B3LYP-D4/C-PCM run on splitting of the Ge–H bond in Ge(GeH₃)(OH)₂–H (a cluster mimicking Ge) on reaction with HF under aqueous conditions, extra explicit waters: 3, etchant: 1 M, mechanism: associative (remark: this method missed its lab check; ωB97M-V's barriers for Ge and SiGe are far above those from measured etch rates) finished: Gibbs free energy increase at 25 °C between the two points that define the ωB97M-V barrier = 117.0 kJ mol⁻¹
r²SCAN+rVV10 run on TiN (100), bare, reaction MoO2Cl2 → MoO2Cl* + Cl* at a full inhibitor layer of trichloro(propyl)silane (bound by Si(nPr)Cl3 → SiC3H7Cl2* + Cl*; 1.7 per nm²), less one molecule per cell,, surface cell area 1.78 nm² (remark: its electronic state is in doubt) finished: interatomic distance between the reacting molybdenum and chlorine atoms at the transition state = 4.08 Å, interatomic distance between the reacting chlorine and titanium atoms at the transition state = 2.50 Å
DFT (r2SCAN) run on amorphous In-Ga-Zn oxide (In:Ga:Zn = 1:1:4), O atom (neighbours Ga at 1.83 Å (which has 3 O), Zn at 1.99 Å (5 O), Zn at 2.07 Å (4 O), Zn at 2.14 Å (5 O); 2.78 Å from the defect) at interstitial H (charge -1; as H on metal; nearest metals Ga at 1.6 Å, Zn at 2.6 Å, Zn at 2.9 Å, Zn at 3.0 Å and Zn at 3.0 Å) (remark: not checked against measurements; a learned potential made the glass; usually not the lowest form at this charge; without the cell's charged background, about 0.2 eV higher per unit of positive charge; with the core hole its sign may differ) finished: O 1s binding energy shift without final-state effects, relative to the O average in the defect-free film = -0.27 eV, ΔE_B(O 1s, initial state) with respect to the same site in the defect-free cell = -0.31 eV
rev-vdW-DF2 run on B in place of one Rh atom 2.2 Å below the stepped Rh(211) surface, B relaxes off the site finished: z(B) − z(top atoms of clean surface) = -0.85 Å, off-site displacement of B = 1.64 Å, nearest B–Rh separation = 1.98 Å, Bader charge of the boron atom = 0.43 e, largest atomic displacement in the host lattice = 0.14 Å
DFT (r2SCAN) run on amorphous InGaZnO4 of low density (5.24 g/cm³), In atom (bonded to 4 O; 2.51 Å from the defect) at an O vacancy holding one H (charge +1; as H on metal; the missing O was bonded to 1 In, 1 Ga and 1 Zn; nearest metals Ga at 1.6 Å, Zn at 2.1 Å, In at 2.5 Å, Zn at 3.0 Å and In at 3.6 Å) (remark: not checked against measurements; a learned potential made the glass; without the cell's charged background, about 0.2 eV higher per unit of positive charge; with the core hole its sign may differ) finished: In 1s binding energy shift without final-state effects, relative to the In average in the defect-free film = 0.39 eV, ΔE_B(In 1s, initial state) with respect to the same site in the defect-free cell = 0.31 eV
HSE06 + one-dimensional multiphonon theory run on Si-I, substitutional vanadium, total magnetic moment 1 μB for q = 0 and 2 μB for q = -1 (remark: the spin is unsure; other routes probably dominate; such values missed their lab check badly, and real capture can be far faster) finished: direct multiphonon-emission cross section for valence-band hole capture at room temperature, q = -1 = 4.5e-21 cm², direct multiphonon-emission cross section for valence-band hole capture at 150 K, q = -1 = 2.1e-21 cm², direct multiphonon-emission cross section for valence-band hole capture at 450 K, q = -1 = 8.6e-21 cm², hole trapping coefficient at room temperature via direct multiphonon emission, trap charge state -1 prior to capture = 7e-14 cm³/s, thermal activation energy of σ_p near 300 K, hole capture by the defect in charge state -1 = 0.04 eV
r²SCAN on r²SCAN+rVV10 geometries run on bare NiSi(010), in the setting Pnma, whose b is the shortest axis, surface Ni atom (bonded to H and 4 Si, and to Al of the adsorbate; 0.2 Å above the adsorbate-free surface's top heavy atom) beside intact adsorbed AlH3(NMe3), coverage 0.89 per nm² (remark: the thin slab distorts; the surface is metastable, as it has a lower form; at best metastable, as a reacted form is lower) finished: initial-state Bader charge of Ni (no core hole) = -0.61 e, Bader charge on core-ionised Ni, counting the hole's positive charge = -0.17 e
r²SCAN ΔSCF run on monoclinic HfO₂ (space group P2₁/c), Ag on the Hf site, charge -1, atom: O with 1 Ag at 1.96 Å and 2 Hf at 2.03 to 2.16 Å, 2.0 Å from the defect (remark: such values missed their lab check) finished: O 1s core-level shift relative to the same site in the perfect crystal = -0.27 eV, O 1s XPS chemical shift vs. the mean of all oxygen sites in the defect-free crystal = -0.52 eV, initial-state contribution to the O 1s core-level shift relative to the same site in the perfect crystal = 0.38 eV, core-hole screening component of the oxygen 1s XPS chemical shift vs. the same crystallographic site in the defect-free crystal = -0.65 eV
DFT (r2SCAN) run on Al (space group Fm-3m), free-standing 1 nm diameter [110] nanowire, 14 atoms per repeat (remark: not checked against measurements) finished: energy per atom relative to the bulk crystal at 0 K = 0.446 eV per atom, effective surface energy γ_eff at 0 K (excess energy per nominal area) = 1.13 J/m^2
hybrid DFT (HSE06) run on Si(110) covered by nitrided SiO₂, Si dangling bond (backed by three Si, a centre of the Pb family) near the interface, located in Si, interface 1 at a distance of 0.8 Å (remark: one site in one model; this method failed its lab check) finished: vertical trap level E_T − E_V(Si) for charge +1 → 0 = 0.34 eV, relaxation energy after the vertical transition from charge +1 to 0 = 0.24 eV, vertical trap level E_T − E_V(Si) for charge 0 → +1 = -0.11 eV, relaxation energy after the vertical transition from charge 0 to +1 = 0.21 eV, ΔQ between the relaxed geometries of charge states +1 and 0 = 2.3 amu^½ Å
RPBE-D3//r²SCAN+rVV10 run on Hf(OMe)4 adsorbed on amorphous SiO2 with 2.1 OSiMe3 and 2.1 OH per nm², coverage 0.69 per nm², reacted: HfC4H13O4 (with H from the surface, on O) (remark: not checked against measurements; one small patch, and a learned potential made the glass; counts from the monomer, though the vapour can be largely dimers; the surface is metastable, as it has a lower form; other products may be lower) finished: reactive adsorption energy relative to the gas-phase molecule (negative = exothermic) = -1.09 eV
r²SCAN+rVV10//rev-vdW-DF2 run on the reaction 3 Mo(CO)6(g) + SiH3N(CH3)2(g) → Mo3Si(s) + CH3NCH2(g) + 18 CO(g) + 2 H2(g) (remark: this method missed its lab check, putting depositions too far uphill) finished: ZPE-uncorrected reaction energy (electronic energies only) = 15.87 eV, reaction free energy at 200 °C with each gas at 1 bar = 3.25 eV, reaction free energy at 300 °C with each gas at 1 bar = 0.88 eV, reaction free energy at 400 °C with each gas at 1 bar = -1.47 eV
HSE06 on r²SCAN+rVV10 geometries run on Mg dopant on the Al sublattice at the (213̄0)-plane 180° domain wall in wurtzite AlN, an IDB* broken by a kink at every 2.5 cells, which steps forward by shifting these kinks along, carrying one defect of charge -1 on every 123 Å² of wall (remark: not checked against measurements; uncorrected for its images' field, which can attract the wall) finished: binding energy of the defect to the domain wall, positive for attraction = 0.070 eV, magnitude of the defect energy difference between the two domains = 0.000 eV
optB88-vdW//rev-vdW-DF2 run on conversion of adsorbed W(CH₃)Cl₄ and adsorbed hydrogen into adsorbed WCl₄ and adsorbed CH₄ on W(110) (remark: the same calculation in rev-vdW-DF2 missed its lab check; the path may rise further; only an estimate, as no saddle converged) finished: E_TS − E_IS, with the reactants adsorbed separately as the initial state = 1.38 eV
HSE06-D3(BJ)//r²SCAN+rVV10 run on fluorinated (111) facet of bixbyite Y₂O₃ carrying 3.1 F per square nanometre, reaction Y(CH3)2* + F* → Y vacancy + YF(CH3)2(g) at a top Y atom (originally bonded to 3 O and 3 F), 1.94 nm² supercell (remark: not checked against measurements; a state may be metastable) finished: desorption energy of the volatile etch product = 8.03 eV
transition-state theory on optB88-vdW//r²SCAN+rVV10 run on hydroxylated monoclinic ZrO2(-111), with 4.5 bridging OH per nm², RuO4 adsorbed, 1.33 nm² cell, gas at 10 Pa (remark: not checked against measurements; includes a rearrangement of the surface) finished: log10 of the equilibrium site occupancy (fraction of sites) by the intact molecule at 250 °C, neglecting reactions = -2.2
DFT-PBEsol run on CaCu₄Al₈ (space group I4/mmm), structure optimized with r2SCAN finished: (ρ₀λ)_a, constant mean free path = 17.6 ×10⁻¹⁶ Ω m², product of bulk resistivity and electron mean free path for current along c, with constant mean free path = 19.2 ×10⁻¹⁶ Ω m², product of bulk resistivity and electron mean free path ρ_0λ (constant λ, conductivity averaged over directions) = 18.1 ×10⁻¹⁶ Ω m²
DFT-PBEsol run on perovskite SrTiO3 with 1 Zr for Ti in 4 formula units, (111) film clamped to the lattice of SrRuO3, space group P1, pseudocubic axes a ≤ b ≤ c, single domain at 0 K and fixed strain (remark: the same calculation in r2SCAN+rVV10 missed its lab check; functionals disagree over twofold along one direction; for one orientation of the dopants; the cell is polar, so this may be a frozen ferroelectric's response; omits the quantum motion that keeps real SrTiO3 non-polar) finished: average static dielectric constant = 120, out-of-plane ε(0) = 128, a-axis static dielectric constant = 158, static permittivity in the b direction = 148, static permittivity parallel to the c axis = 52.6
DFT (r2SCAN) run on interstitial O at the asymmetric 77° grain boundary (9 -5 -4 -3)/(-3 8 -5 -7) in hcp Ru, site ranked 35 of 116 from the most stable by a learned potential, 1.09 solute atoms per nm² (remark: not checked against measurements; the solute changed the boundary's structure; it moved off that site as it relaxed) finished: ΔE_seg (reference: solute at its most stable site in bulk Ru, negative = favourable) = -1.33 eV
r²SCAN + spin-orbit coupling run on LaGaBi₂ (space group P6/mmm), structure optimized with r2SCAN (remark: without dispersion, so weakly bound layers or chains may lie too far apart) finished: ⟨v_F⟩ = 5.32 ×10⁵ m/s
DFT-PBEsol run on α-quartz GeO2 (space group P3121), N migration by the interstitial mechanism, path: the lowest for long-range travel, charge -1 (remark: a rival form or path lies close; not checked against measurements) finished: migration volume ΔV_m = ∂E_m/∂P = -10.8 Å³, dE_m/dε for in-plane biaxial strain, (001) plane (ε > 0 in tension) = 57 meV/%, smallest signed change in migration barrier per unit tensile strain over all orientations, uniaxial stress along [100] = 0 meV/%, maximum strain derivative of the migration barrier over orientations, uniaxial stress along [100] (tensile strain positive) = 42 meV/%
LAK on r²SCAN geometries run on amorphous In-Zn oxide (In:Zn = 2:1), interstitial H (charge 0; as H on metal; nearest metals Zn at 1.8 Å, Zn at 1.9 Å, Zn at 2.4 Å, In at 2.6 Å and In at 2.9 Å) (remark: not checked against measurements; a learned potential made the glass; the structure isn't a minimum in HSE06; this form is never the stable one in HSE06) finished: overall ESR hyperfine broadening from In, Ga and H nuclei (standard deviation σ) = 17.3 mT, overall ESR hyperfine broadening from In, Ga and H nuclei (standard deviation σ, single dominant nucleus excluded) = 9.4 mT, normalized participation ratio of the spin density (~170-atom cell) = 0.041
PBEsol + Boltzmann transport with electron-phonon scattering run on full-Heusler Ni2HfSn (space group Fm-3m) (remark: the same calculation in r2SCAN missed its lab check) finished: resistivity due to electron-phonon scattering at 295 K = 38.1 micro-ohm cm, phonon-limited electron mean free path at 295 K, calculated as ρλ divided by the phonon-limited resistivity = 3.48 nm
RPBE//rev-vdW-DF2 run on Ta(NH)Br₂* decomposition to TaBr₂* and NH* over the N-terminated (101̄1) facet of epsilon-TaN (remark: this method puts whole depositions too far uphill) finished: reaction energy with each species adsorbed separately = 0.48 eV
r²SCAN+rVV10//rev-vdW-DF2 run on reaction SiF* → F* + Si* on Si-terminated C54-TiSi2(111) precovered with 8.8 Si per nm², supercell area of 1.36 nm² (remark: the same calculation in rev-vdW-DF2 missed its lab check on clean surfaces' barriers) finished: reaction barrier measured from the adsorbed reactant = 1.22 eV, reverse E_a relative to isolated adsorbed products = 1.05 eV, TS energy shift, covered minus clean surface, gas-referenced = 0.45 eV
DFT-PBEsol run on polar orthorhombic ZrO₂ with Ce substituting for 6.25% of the cations, biaxially strained (+1%) (001) film, one Zr₃₀Ce₂O₆₄ special quasi-random supercell, monodomain state, direction 1 the long axis and direction 3 the polar axis, with P measured from fluorite (remark: not checked against measurements) finished: piezoelectric charge constant d33,f of a clamped film, perpendicular to the film plane = -5.76 pm/V
RPBE//r²SCAN+rVV10 run on bare rutile SnO2(110), reaction Sn* + 2 AlCl3(g) → [2 Al in Sn's place, with 2 Cl adsorbed]* + SnCl4(g) at a top Sn atom (originally bonded to 5 O), 1.29 nm² cell (remark: not checked against measurements; sensitive to the slab's thickness; the new atom lies far from the old one's site) finished: reaction energy of the conversion = -3.33 eV
HSE06 on r²SCAN geometries run on amorphous Ga-Zn oxide (Ga:Zn = 1:5), O atom (bonded to 1 Ga and 3 Zn; 2.61 Å from the defect) at an O vacancy (charge 0; the missing O was bonded to 1 Ga and 3 Zn; nearest metals Zn at 1.3 Å, Zn at 1.6 Å, Zn at 1.8 Å, Ga at 2.3 Å and Zn at 3.3 Å) (remark: such values missed their lab check; a learned potential made the glass) finished: electric quadrupole coupling constant C_Q of the O-17 nucleus = -3.35 MHz
DFT (r2SCAN) run on zinc and zirconium co-doped zinc blende AlN, 12.5 at.% Zn and 12.5 at.% Zr on the cation sublattice, σ = 0, single SQS configuration, Al₃₆Zn₆Zr₆N₄₈ (remark: not checked against measurements) finished: cell length a = 4.475 Å
transition-state theory on optB88-vdW//r²SCAN+rVV10 (no better than guessing on published processes) run on bare Mo(110) as against amorphous SiO₂ with 4.1 × 10¹⁴ OH/cm², initial uptake of MoCl5 after the inhibitor pyridine (100 Pa; a layer with a one-molecule gap in each cell wherever it stays), p_precursor = 10 Pa (remark: r2SCAN+rVV10 missed its lab check on sticking probabilities; first steps on ideal surfaces, not a film's selectivity; one patch of a glass that a learned potential made; the limits are for a further step that takes 1 s or no time; the slab has a lower form; this approach missed its lab check on selectivity; uptake on Mo(110) may be too high; uptake on SiO2 may be too low) finished: log10 uptake-rate ratio, Mo(110) over SiO₂, at 550 °C (lower bound) = -1.7, upper limit of log10(R_Mo(110)/R_SiO₂) for uptake at 550 °C = 1.0
DFT (r2SCAN) run on a-InGaO (In:Ga = 3:1), O atom (bonded to 2 In and 1 Ga at 1.83 to 2.18 Å), melt-quench model no. 1, without defects (remark: such values missed their lab check; a learned potential made the glass) finished: electric quadrupole coupling constant C_Q of the O-17 nucleus = 4.51 MHz, η (EFG) = 0.53
scalar-relativistic Hartree-Fock run on isolated neutral Co–I diatomic system, lowest-energy state found, with respect to the isolated atoms (remark: not checked against measurements) finished: E_int at R = 2.2 Å = -0.801 eV